an O vacancy with added N near the interface of amorphous HfO2 on amorphous InGaZn4O7, 1.0 Å into the amorphous HfO2 from interface 1 by HISS (remark: one site in one model; a metastable level in HSE06; the glass itself may hold the carrier; includes a wider rearrangement of the stack; the same calculation in HSE06 missed its lab check) → transition level above valence band of amorphous InGaZn4O7 (+1/0) 2.70 eV
an O vacancy with added H near the interface of amorphous Al2O3 on amorphous InGaZn4O7, 6.4 Å into the amorphous InGaZn4O7 from interface 1 by HISS (remark: one site in one model; a metastable level in HSE06; the passivant doesn't stay bonded at the defect; includes a wider rearrangement of the stack; the same calculation in HSE06 missed its lab check) → transition level above valence band of amorphous InGaZn4O7 (+2/+1) 2.10 eV